- Cd2PCl [P3m1]: PET-MAD-S 1.6 (machine-learned potential) enthalpy of formation -0.52 eV/atom
- ScSbSe$_{2}$Te, 2D sheet, bilayer, parallel stacking, Te above subsurface Se: PBE+D3(BJ) (remark: doubtful) work function Φ 3.81 eV
- tetragonal Pt$_{6}$SbAs [#129], (2,2) superlattice: PET-OMat-S (machine-learned potential) enthalpy of formation -0.11 eV/atom
- ZrAsBr, sheet, two layers, turned 180°, As over Br: PBE+D3(BJ) a 3.778 Å, average distance from each atom to its closest neighbor 2.690 Å, thickness between the outermost atoms 10.01 Å, centre-to-centre interlayer spacing 6.721 Å